| compound | symmetry | theory | hole mobility from full matrix elements [cm²/(V s)] |
|---|---|---|---|
| BeCdS2 | Pna21 | full matrix elements in PBEsol, on HSE06's bands | 36 |